Within r2SCAN+rVV10, a free-standing (011) film of 12 cation layers cut from polar orthorhombic (Pca21) ZrO2 (polar axis c, with 3 H2O taken up on each face and 1 × (H⁺ taken off on the positive face and H⁺ added on the negative face) per 38 Å² cell) (remark: not checked against measurements; sensitive to the arrangement of H; the k-mesh can miss a band edge) is found to have an ionization energy I at the face with positive polarization charge of 6.49 eV, an ionization potential of the negatively polarized surface of 5.99 eV, an electron affinity χ of the positively poled surface of 2.20 eV, an electron affinity (negative polarization face) of 1.70 eV and a calculated band gap Eg (counting any surface states) of 4.29 eV.
a freestanding Hf0.5Zr0.5O2 membrane with (111) faces and 3 cation layers, derived from the centrosymmetric Pbcn polymorph (indexing cell: 4.9 × 5.7 × 5.2 Å, cation order: alternating Hf/Zr planes, adsorbates: none) was studied in HSE06 on r2SCAN+rVV10 geometries (remark: this method missed its lab check; it may have no barrier to the lower form; only metastable; the k-mesh can miss a band edge), where its IE from the bulk valence band edge (higher-E_vac face) equals 8.52 eV and its depth of the bulk valence band maximum below the lower of the two surface vacuum levels equals 8.41 eV.
Within HSE06 on r2SCAN+rVV10 geometries, an unsupported 6-cation-layer HfO2 (010) slab cleaved from the monoclinic P21/c phase (26 Å² surface cell, 2 NH3 added to each of the top and bottom faces) (remark: this method missed its lab check; sensitive to the arrangement of H; the k-mesh can miss a band edge) is found to have an ionisation energy I from bulk Ev (mean of top and bottom faces) of 5.38 eV.